Computed values

* a free-standing (110) film of 8 cation layers cut from monoclinic (P21/c) HfO2, 1×2 cell, bare: r2SCAN+rVV10 (remark: this method missed its lab check) interlayer relaxation between cation layers 1 and 2 relative to the bulk (numbered from the surface, averaged over both faces) -16.5 %, interlayer relaxation between cation layers 2 and 3 relative to the bulk (numbered from the surface, averaged over both faces) 7.3 %, interlayer relaxation between cation layers 3 and 4 relative to the bulk (numbered from the surface, averaged over both faces) -5.1 %, interlayer relaxation between cation layers 4 and 5 relative to the bulk (numbered from the surface, averaged over both faces) 2.9 %
* unsupported (100) nanosheet comprising 8 cationic layers of t-Hf0.5Zr0.5O2 (P42/nmc), indexed on a 3.6 × 3.6 × 5.2 Å cell, Hf and Zr in alternate planes, with 5 H2O taken up on each face per 37 Å² cell: r2SCAN+rVV10 (remark: not checked against measurements; some molecules are loosely bound and turn easily; sensitive to the arrangement of H) expansion (+) or contraction (−) of the 1–2 cation layer spacing relative to bulk (numbering starts at the face with the higher vacuum level) -9.6 %, expansion (+) or contraction (−) of the 2–3 cation layer spacing relative to bulk (numbering starts at the face with the higher vacuum level) 6.2 %, expansion (+) or contraction (−) of the 3–4 cation layer spacing relative to bulk (numbering starts at the face with the higher vacuum level) -4.5 %, expansion (+) or contraction (−) of the 4–5 cation layer spacing relative to bulk (numbering starts at the face with the higher vacuum level) 4.8 %, expansion (+) or contraction (−) of the 5–6 cation layer spacing relative to bulk (numbering starts at the face with the higher vacuum level) -6.1 %, expansion (+) or contraction (−) of the 6–7 cation layer spacing relative to bulk (numbering starts at the face with the higher vacuum level) 12.2 %
* slab model of the monoclinic ZrO2 (001) surface (P21/c, free-standing, 6 cation layers), with 2 HF taken up on each face per 27 Å² cell: r2SCAN+rVV10 (remark: not checked against measurements) interlayer relaxation between cation layers 1 and 2 relative to the bulk (numbered from the surface, averaged over both faces) 0.5 %, interlayer relaxation between cation layers 2 and 3 relative to the bulk (numbered from the surface, averaged over both faces) -0.7 %, interlayer relaxation between cation layers 3 and 4 relative to the bulk (numbered from the surface, averaged over both faces) -0.4 %